{"compound": "W2SeTe3", "system": "sheet", "method": "PW91", "remark": "doubtful", "E_vac − E_VBM [eV]": 4.90}
{"compound": "SbScSeTe2", "system": "sheet", "method": "PBE", "remark": "doubtful", "E_vac − E_VBM [eV]": 4.40}
{"compound": "HfS2", "system": "sheet", "method": "PW91", "E_vac − E_VBM [eV]": 6.47}
{"compound": "BiSbTe3", "system": "sheet", "method": "PBE+D3", "remark": "doubtful", "E_vac − E_VBM [eV]": 4.33}
{"compound": "CdSnO2", "system": "sheet", "method": "LDA", "E_vac − E_VBM [eV]": 4.99}
{"compound": "Sb4S3SeTe2", "system": "sheet, uniaxial strain of +2% parallel to the shortest primitive vector", "method": "PBEsol", "remark": "doubtful", "E_vac − E_VBM [eV]": 5.27}
{"compound": "MoS2", "system": "sheet", "method": "PBE0@PBE", "E_vac − E_VBM [eV]": 6.44}
{"compound": "CdZnBr4", "system": "sheet", "method": "HSE06", "E_vac − E_VBM [eV]": 7.86}
{"compound": "SnSe2", "system": "sheet, +1.2% biaxial strain in its plane", "method": "revPBE", "E_vac − E_VBM [eV]": 6.12}
{"compound": "AsSbSTe2", "system": "sheet, +1.6% biaxial strain in its plane", "method": "RPBE", "remark": "doubtful", "E_vac − E_VBM [eV]": 5.66}
{"compound": "NiCl2", "system": "sheet", "method": "r2SCAN+rVV10", "E_vac − E_VBM [eV]": 7.26}
{"compound": "LaTe2I2", "system": "sheet", "method": "HSE06@PBE", "E_vac − E_VBM [eV]": 6.08}